Calculated properties

When a neutral P atom on Si's site in clean Si(001)-(2×1) surface with Ge as the topmost atomic layer (2.36 nm² cell) is calculated with r2SCAN+rVV10, the average bond distance ⟨r⟩ to the surrounding host atoms for P in the second atomic plane is 2.36 Å, the mean length of the P atom's bonds to the host (in the third atomic layer (between the dimer rows)) is 2.35 Å, the mean length of the P atom's bonds to the host (in the third atomic layer (under a dimer row)) is 2.31 Å, the mean length of the P atom's bonds to the host (in the fourth atomic layer (between the dimer rows)) is 2.36 Å, the mean length of the P atom's bonds to the host (in the fourth atomic layer (under a dimer row)) is 2.33 Å and the average P–host bond length for P in the sixth atomic layer is 2.34 Å.
When a neutral P atom on Si's site in clean Si(001)-2×1 (2.36 nm² cell) is calculated with r2SCAN+rVV10, the average bond length between P in the outermost atomic layer and its host neighbors is 2.31 Å, the average bond distance ⟨r⟩ to the surrounding host atoms for P in the second atomic plane is 2.33 Å, the mean length of the P atom's bonds to the host (in the third atomic layer (between the dimer rows)) is 2.37 Å, the mean length of the P atom's bonds to the host (in the third atomic layer (under a dimer row)) is 2.31 Å, the mean length of the P atom's bonds to the host (in the fourth atomic layer (between the dimer rows)) is 2.37 Å and the mean length of the P atom's bonds to the host (in the fourth atomic layer (under a dimer row)) is 2.32 Å.